Computed values

[hybrid DFT (HSE06)] orthorhombic WVO4(010) in Pbcn, t_film = 5.5 Å (remark: not the ground state): calculated band gap = 1.65 eV
[DFT (LDA)] tetragonal CrFe2Ni5 in I4/mmm (remark: doubtful): calculated band gap = 0.00 eV
[DFT (r2SCAN)] Cs2AgCoI6 in P-3m1: calculated band gap = 0.66 eV
[BEEF-vdW] Mg2ZnSi, (010) surface slab, ~8 Å thick, indexed on the ordered crystal's axes: calculated band gap = 0.00 eV
[HISS+SOC] orthorhombic Sr2CdPAs(100) in Cmc21, t_film = 8.7 Å: calculated band gap = 1.12 eV
[HSE12] tetragonal Mg4NbRh5(110) in P4/mmm, t_film = 8.8 Å: calculated band gap = 0.00 eV
[hybrid DFT (HSE06)] trigonal InSiO3(11-20) in P-31m, t_film = 4.8 Å: calculated band gap = 3.86 eV
[hybrid DFT (HSE06)] hexagonal MgScGa(10-10) in P63/mmc, t_film = 4.1 Å: calculated band gap = 0.00 eV
[optB88-vdW] orthorhombic BaMgAl2Si(100) in Imm2, t_film = 9.0 Å: calculated band gap = 0.00 eV
[HISS] Mg2CuAs2O8 in P-1, (001) surface, 12.4 Å film: calculated band gap = 5.16 eV
[hybrid DFT (HSE06)] tetragonal MgY5Sc4(110) in P4/mmm, t_film = 7.3 Å: calculated band gap = 0.00 eV
[HSE12s] YPtAg, (010) surface slab, ~14 Å thick, indexed on the ordered crystal's axes: calculated band gap = 0.00 eV
[HISS] orthorhombic YGe2NbO6 in Amm2: calculated band gap = 4.55 eV
[DFT (r2SCAN)] orthorhombic TiNb2Mo3(110) in Amm2, t_film = 7.8 Å: calculated band gap = 0.00 eV
[HISS] Nb2IrAl3, (10-10) surface slab, thickness: approx. 9 Å, indexing: ordered cell, substitution: Co for outermost Al: calculated band gap = 0.00 eV
[hybrid DFT (HSE06)] orthorhombic GeSiCSn(100) in Pmm2, t_film = 16.2 Å: calculated band gap = 0.00 eV